DFT results

Formula & Case & Functional & Remark & Vertical distance from cation layer 1 to cation layer 2, counted from the face where the vacuum level is higher [Å] & Vertical distance from cation layer 2 to cation layer 3, counted from the face where the vacuum level is higher [Å] & Vertical distance from cation layer 3 to cation layer 4, counted from the face where the vacuum level is higher [Å] & Vertical distance from cation layer 4 to cation layer 5, counted from the face where the vacuum level is higher [Å] & Vertical distance from cation layer 5 to cation layer 6, counted from the face where the vacuum level is higher [Å] & Vertical distance from cation layer 6 to cation layer 7, counted from the face where the vacuum level is higher [Å] \\
\hline
free-standing (110) slab of monoclinic (P21/c) Hf0.5Zr0.5O2 with 8 cation layers & Hf and Zr in alternate planes, with 3 × (O added as a peroxide) on each face per 38 Å² cell & r2SCAN+rVV10 & not checked against measurements & 1.469 & 2.121 & 1.529 & 2.110 & 1.506 & 2.166 \\